Computed values

peroxide defect formed by hole self-trapping (charge state +2) in amorphous In-Ga-Zn-O (In:Ga:Zn = 1:4:1), in a few-Å radius around an O site at the VB edge (original nearest neighbors Ga 1.90 Å, Zn 1.91 Å, Zn 1.98 Å), EF at the CB edge, perfect film as reference
functional: HSE06
remark: a learned potential made the glass; not checked against measurements, and a related check on crystals missed; one site in one model; includes a lasting rearrangement of the glass
formation energy (charge +2): 4.72 eV

SiCl on CsCl-structured RuSi(110), mixed Ru/Si termination
functional: r²SCAN+rVV10//rev-vdW-DF2
remark: the same calculation in rev-vdW-DF2 missed its lab check
formation energy (against SiH4(g), HCl(g) and H2(g)): -1.58 eV